Simulation summary

Calculations on the first transition state in the aqueous cleavage of the Si-Si bond of SiH2-SiH2 in the ring SiH2(SiH2)5 (a cluster model of amorphous silicon) by HF (3 further explicit waters, etchant at 1 mol/L, associative path; at this point: Si-F forms and 2 H transfers) with ωB97M-V/SMD//B3LYP-D4 yield a Wiberg index of the scissile Si–Si bond to the leaving group of 0.83, an intrinsic atomic orbital partial charge on the central silicon atom of 0.47 e, an IAO atomic charge on the departing Si atom of 0.07 e and a Wiberg bond index (WBI) for the incipient Si–F bond of 0.25.

With ωB97M-V/SMD//B3LYP-D4, we obtain for the first transition state in the aqueous cleavage of the Si-Si bond of Si(SiH₃)F₂-SiH₃ (a cluster model of silicon) by water (4 further explicit waters, in pure water, associative path; at this point: Si-O forms and H transfer) a Wiberg index of the scissile Si–Si bond to the leaving group of 0.92, an intrinsic atomic orbital partial charge on the central silicon atom of 1.17 e, an IAO atomic charge on the departing Si atom of 0.31 e and a Wiberg bond index (WBI) for the incipient Si–O bond of 0.41.

Calculations on the second transition state in the aqueous oxidation of the Si-Si bond of SiF3-SiH(SiH3)2 (a cluster model of silicon) by peracetic acid (3 further explicit waters, etchant at 1 mol/L, multistep oxidation; at this point: 2 Si-O bonds form, Si-Si breaks and O-O breaks) with ωB97M-V/SMD//B3LYP-D4 yield a Wiberg index of the scissile Si–Si bond to the leaving group of 0.69, an intrinsic atomic orbital partial charge on the central silicon atom of 1.75 e, an IAO atomic charge on the departing Si atom of -0.04 e and a Wiberg bond index (WBI) for the incipient Si–O bond of 0.04.

With ωB97M-V/SMD//B3LYP-D4, we obtain for the second intermediate in the aqueous cleavage of the Si-Si bond of SiF3-SiF3 (a cluster model of silicon) by water (3 further explicit waters, in pure water, associative path; at this point: adduct) a Wiberg index of the scissile Si–Si bond to the leaving group of 0.80, an intrinsic atomic orbital partial charge on the central silicon atom of 1.64 e, an IAO atomic charge on the departing Si atom of 1.55 e and a Si-O WBO (newly formed bond) of 0.68.